{"compound": "rhombohedral LaCo", "space_group": "R-3m", "method": "r²SCAN+rVV10", "average volume per atom [Å^3/atom]": 25.2}
{"compound": "orthorhombic Sc3Sb2Se(001) slab", "space_group": "Immm", "system": "terminated by half a plane of ScSe, with Sc beneath", "method": "r2SCAN", "E_surf [J/m^2]": 0.86}
{"compound": "Zn2TeSe", "space_group": "I-42d", "system": "Dy on Zn's site, in the growth that favours it most", "method": "r²SCAN+rVV10 with HSE06 band edges", "remark": "further charges may be stable", "ΔEf(q = +1) with the Fermi energy at the VBM [eV]": 0.49, "ΔEf(q = -1) with the Fermi energy at the VBM [eV]": 4.83, "ΔEf(q = -2) with the Fermi energy at the VBM [eV]": 7.79}
{"compound": "orthorhombic TaNiB2", "space_group": "Pnma", "system": "dilute nitrogen-on-boron substitution (NB)", "method": "r2SCAN", "remark": "with a chemical potential of -0.69 eV for the replaced atom", "solution energy E_sol (elemental solute reference) [eV]": 1.90}